Q: What does r²SCAN+rVV10 give for the reaction GeCl4(g) + H* → GeCl3* + HCl(g) (exchange with a surface group; the two bonds swap partners) at a surface Si atom on H-covered Si(110) (1.25 nm² cell) (remark: its k-points omit Γ, so the gap may be too wide)?
A: The lowest unoccupied level of the slab (after the step, with any gaseous product gone, relative to vacuum) is -3.94 eV.